DFT results

HISS gives interstitial O in amorphous In-Ga oxide (In:Ga = 2:1) (at a site where it rests at charge 0 as a peroxide ion, with O bonded to In at 2.15 Å, In at 2.15 Å, and O bonded to Ga at 1.93 Å, In at 2.30 Å) (remark: a learned potential made the glass; not checked against measurements, and a related check on crystals missed; a single hole may be bound too weakly; one site in one model) a correlation energy U of -1.33 eV.

HSE06 on r²SCAN geometries gives a Ga atom (bonded to 4 O; to 5 O without the defect; 3.66 Å from the defect) at an O vacancy holding one H (charge +1; as H on metal; the missing O was bonded to 2 Ga and 1 Zn; nearest metals Ga at 1.8 Å, Zn at 2.0 Å, Ga at 2.8 Å, Zn at 3.2 Å and In at 3.3 Å) in amorphous InGaZnO4 (remark: such values missed their lab check; a learned potential made the glass) a ⁷¹Ga C_Q of 23.1 MHz.

a collision-limit estimate on ωB97M-V//PBE0-D3(BJ) gives the gas-phase reaction Hf(MeCp)(NH2)3 → Hf(MeCp)(NH2)2 + NH2 (remark: not checked against measurements) a log10 of an upper bound on the high-pressure rate constant in s⁻¹ at 200 °C of -28.3, a log10 of an upper bound on the high-pressure rate constant in s⁻¹ at 300 °C of -20.1 and a log10 of an upper bound on the high-pressure rate constant in s⁻¹ at 400 °C of -14.4.

rev-vdW-DF2//r²SCAN+rVV10 predicts that the reaction SiH3Cl(g) → SiH3* + Cl* (dissociative adsorption) at neighbouring atoms of two dimers in one row (bare Ge and bare Ge) on otherwise H-covered Si(001)-2×1 (2.36 nm² cell) (remark: not checked against measurements) has an adsorption energy before reaction, E(adsorbed) − E(separated) of -0.53 eV and an energy of the product relative to the separated reactants of -1.84 eV.

r²SCAN+rVV10 gives the etch step *WOF + *F → WOF2(g) (the W is an adatom, and takes F from the terrace) on W(110) + 8.0 F nm⁻² (terrace) (lateral cell area of 1.13 nm²) (remark: other bonds change too; the saddle may be that of another motion) a ZPE correction to Ea of -0.01 eV.

ωB97X-D3(BJ) predicts that the gas-phase conversion of GeCl4 to GeCl3SiH3 via silylation by Si2H6 with release of SiH3Cl has an entropy of activation at 298 K and 1 bar (singlet pathway, from separated reactants) of -158.2 J/(mol K) and a ZPVE term in the enthalpy barrier for the singlet channel with respect to infinitely separated reactants of 7.1 kJ mol⁻¹.

DLPNO-CCSD(T)/CBS//B3LYP-D4 plus ωB97M-V/SMD solvation predicts that the aqueous reaction HOOCCOOH + Ti(OH)3(NHTi(OH)3) → Ti(OH)3(OC(O)(C(O)(OH))) + Ti(OH)3(NH2) (1 M undissociated species in pure water, implicit solvent only) (remark: checked against only a few measurements) has a Gibbs free energy change for the reaction at 25 °C of -73.2 kJ mol⁻¹.

ωB97M-V//ωB97X-D3(BJ) gives gaseous W(PH3) (name: (phosphine)tungsten) (remark: not checked against measurements; includes a large, rough spin-orbit shift; a ground state's spin is unsure; the neutral has a lower form) a vertical ionisation energy (VIE) of 6.25 eV and an adiabatic ionization potential of 6.24 eV.

r²SCAN+rVV10 predicts that halite-type Al0.67Sc0.33N with gadolinium replacing 16.7% of the host cations (cell and ions relaxed to zero stress, single Al24Sc16Gd8N48 SQS cell) has a volume/cation of 21.46 Å^3.

r²SCAN+rVV10 gives a free-standing (-111) film of 5 cation layers cut from monoclinic (P21/c) HfO2 (with 3 NH3 taken up on each face per 44 Å² cell) (remark: not checked against measurements) an average cation Bader charge in cation layer 1 from the surface (averaged over both surfaces) of 2.64 e, an average cation Bader charge in cation layer 2 from the surface (averaged over both surfaces) of 2.65 e and an average cation Bader charge in cation layer 3 from the surface (averaged over both surfaces) of 2.65 e.

optB88-vdW//rev-vdW-DF2 predicts that the conversion of adsorbed CCH2CH2CH(O)CHC and adsorbed oxygen into adsorbed CCH2CHCH(O)CHC and adsorbed OH on Ru(0001) (remark: not checked against measurements) has an energy of reaction with all species adsorbed separately of 1.17 eV.

PBEsol + Kubo-Greenwood predicts that Co80Si20 with an amorphous structure (melt-quenched, begun with parallel moments, atoms at rest, two spin channels in parallel) (remark: this method missed its lab check on glasses; spin mixing could raise it; a learned potential made the glass) has a residual resistivity of 93.5 uOhm cm.